First-principles data

gas-phase ion-pair formation e⁻ + CoCl(tmeda) → CoCl⁻ + tmeda⁺ + e⁻, tmeda: tetramethylethylenediamine by B2GP-PLYP-D3(BJ)//ωB97X-D3(BJ) (remark: not checked against measurements) → thermochemical threshold at 0 K 8.26 eV
Cl at the Σ19 (116)[1-10] symmetric tilt grain boundary in bcc Mo, solute on the Mo site 0.9 Å away from the interface plane, boundary area of 0.61 nm² per solute atom by r2SCAN meta-GGA (remark: this method missed its lab check) → solute segregation energy, referenced to a substitutional site in bulk Mo (negative values favour segregation) -2.18 eV
vapor-phase conversion of SiBr4 and Zn(C2H5)2 into SiBr3CH2CH3 and Zn(C2H5)Br by exchange of ligands by ωB97X-D3(BJ) → Si–Br bond distance (reacting bond, first reactant) 2.18 Å, MBO(Si–Br) for the reacting bond in the first reactant 1.26, Hirshfeld charge of Si in the first reactant 0.25 e, length of the zinc–carbon bond that reacts in the second reactant 1.96 Å, Mayer bond order of the reacting Zn-C bond in the second reactant 0.97, Hirshfeld charge on Zn in the second reactant 0.48 e
Ta [Im-3m], hop of a single Al impurity into an adjacent Ta vacancy, jump vector (0.5, 0.5, 0.5) in fractional coordinates, jump length 2.86 Å by DFT (PBEsol) (remark: not checked against measurements) → saddle-point energy relative to the initial state 0.66 eV
F at the coincidence interface of Cu(111) with N-terminated TiN(111), one solute atom per 0.66 nm², matched at 4:3 surface cells, rotated by 30°, TiN strained by -2.4% and -2.4% by DFT (PBEsol) (remark: the same calculation in r2SCAN missed its lab check; an idealized interface, with no sites tried inside the TiN) → effect of solute on work of separation, per solute atom, Rice-Wang (positive = cohesion-enhancing, negative = embrittling), Cu-side fracture surface carrying the solute -1.76 eV
otherwise clean Ge(001)-2×1 under −3.0% in-plane strain, reaction H* + H* → H2(g) (recombinative desorption) at the two atoms of one dimer (Ge-H and Ge-H), in-plane supercell area 2.41 nm² by r2SCAN+rVV10 (remark: not checked against measurements; other bonds change too; the surface rearranged as it relaxed) → ΔE_rxn (separated products) 1.20 eV, reaction energy to the adsorbed products, before desorption 1.13 eV, desorption energy of the gaseous product 0.07 eV
polar orthorhombic (Pca2_1) Hf0.5Zr0.5O2, La on 12.5% of cation sites, Si on 6.25% of cation sites, compensating O vacancies on 3.12% of O sites, cell and ions relaxed to zero stress, single Hf13Zr13La4Si2O62 SQS cell, single-domain state, 1 along the long axis, 3 along P measured from the fluorite phase by r2SCAN meta-GGA (remark: not checked against measurements; the polar phase is strongly distorted) → piezoelectric coefficient d31 -3.8 pm/V, piezoelectric coefficient d32 -3.1 pm/V, piezoelectric coefficient d15 -2.7 pm/V, piezoelectric coefficient d24 8.5 pm/V
gaseous Hf(cyclo[NSiH2NHSiH2])(MeCp)2(CH3) by ωB97X-D3(BJ) → molecular dipole moment 1.67 D
amorphous MoO3 with 4.1 OH per nm² (a model of molybdenum's native oxide), reaction RuO4 → RuO4 (which only trades O with the surface, and is left with no bond to it), 1.46 nm² cell, gas at 10 Pa by transition-state theory on r2SCAN+rVV10 (remark: this method missed its lab check on sticking probabilities; an upper limit; from a constrained structure, not a true saddle; one patch of a glass that a learned potential made; with estimated vibrations) → Arrhenius activation energy of the surface reaction starting from the adsorbed state at 250 °C 1.15 eV, log10 of the prefactor of the reaction from the adsorbed state in s⁻¹ at 250 °C 13.2, decadic logarithm of the rate coefficient in s⁻¹ for reaction out of the adsorbed state at 250 °C 2.1, log10 of the forward turnover frequency in s⁻¹ at 250 °C, neglecting the reverse reaction -4.7
O2_i molecule in a-In-Ga-Zn-O at an In:Ga:Zn atomic ratio of 2:1:1, cavity-adjacent site, triplet η¹-O2 when q = 0, terminal O not metal-coordinated, bound O at r(Zn–O) = 2.49 Å, EC − EF = 0, relative to O2(g) by HSE06 hybrid DFT (remark: a learned potential made the glass; not checked against measurements, and a related check on crystals missed; without dispersion; one site in one model) → formation energy of the defect in the 0 charge state 1.28 eV, formation energy of the defect in the -1 charge state 0.66 eV, formation energy of the defect in the -2 charge state 0.45 eV
gas-phase dissociation ScMe2 → ScMe + CH3 by B2GP-PLYP-D3(BJ)//ωB97X-D3(BJ) (remark: not checked against measurements) → bond strength (BDE, 0 K) 2.56 eV
the gas-phase dissociative ionization e⁻ + OsO3F → OsO3⁺ + F + 2 e⁻ by CCSD(T)//ωB97X-D3(BJ) (remark: not checked against measurements; some of this molecule's thresholds have a large triples correction) → thermochemical threshold at 0 K 13.65 eV